| Formula | Space group | System | Method | Remark | ¹⁷⁷Hf isotropic hyperfine parameter a_iso [MHz] | ¹⁷⁷Hf dipolar HFC A_dip (A∥ = A_iso + 2A_dip) [MHz] |
|---|---|---|---|---|---|---|
| baddeleyite-type hafnium dioxide | - | Hf-site In neighboring Hf-site In, charge -1, spin 1/2, about C1 symmetry, nucleus: Hf with 7 O at 2.04 to 2.27 Å, 4.78 Å from the atom with the most spin | r2SCAN on HSE06 geometries | this charge is never the stable one; the isotropic part lacks core polarization | 1.75 | 0.86 |
| ordered Hf0.5Zr0.5O2 | #7 | Zr-site Al neighboring O-site N, polar orthorhombic phase, Hf and Zr in alternate (001) planes, charge +3, spin 1/2, on the O site with 1 Hf and 2 Zr at a mean 2.11 Å, about C1 symmetry, nucleus: Hf with 7 O at 2.10 to 2.25 Å, 3.17 Å from the atom with the most spin | r2SCAN on HSE06 geometries | the isotropic part lacks core polarization | 13.9 | 1.26 |